Calculated properties

Task: estimate the PBEsol result for a sheet of Sb4Se5S.
Answer: ionization potential 5.72 eV

Q: What does PBEsol give for the CdAs (010) surface in #61 (t_film = 11.7 Å)?
A: The ionization potential is 4.67 eV.

Task: estimate the PBE result for the PdLi₂O₂ (010) surface in #71 (t_film = 7.6 Å).
Answer: ionization potential 4.11 eV

Task: estimate the r2SCAN+D4 result for a nanosheet of Sb₂Se₂Te in #166 (1 monolayer).
Answer: ionization potential 5.62 eV

Experiment gives AlN (P63mc) an ionisation energy of 9.5 eV (air-exposed epitaxial film, unchanged after sputter and anneal, synchrotron ARUPS).
Q: What does PBEsol give for the (110) surface of AlN in F-43m (18.6 Å film)?
A: The ionization potential is 5.72 eV.

Q: What does PBEsol give for a nanosheet of PbSn₃S₂Se₂ (remark: doubtful)?
A: The ionization potential is 4.17 eV.

In experiments on the (110) surface of InP (F-43m), the ionisation energy is 5.68 eV (single crystal, (110) face, photoelectric threshold).
Task: estimate the r2SCAN result for the (110) surface of zinc-blende InP in F-43m (6.2 Å film).
Answer: ionization potential 5.39 eV

Q: What does r2SCAN give for the ordered Ga₀.₄Al₀.₆As₀.₈Sb₀.₂ (11-20) surface in #160 (t_film = 6.1 Å)?
A: The ionization potential is 5.32 eV.

Task: estimate the r2SCAN+rVV10 result for a nanosheet of BiSbSeTe₂ in #160 (1 monolayer) (remark: doubtful).
Answer: ionization potential 5.85 eV

Q: What does r2SCAN+D3(BJ) give for the B3 AlP (110) surface (t_film = 11.6 Å)?
A: The ionization potential is 6.02 eV.

Task: estimate the HSE06@PBE result for a (110) surface slab of SnBeP₂ (ca. 10 Å thick, in the ordered crystal's own setting, outermost P sites occupied by As).
Answer: ionization potential 5.26 eV

Task: estimate the r2SCAN result for the TiRbPBr₂ (11-20) surface in #187 (t_film = 4.2 Å).
Answer: ionization potential 3.63 eV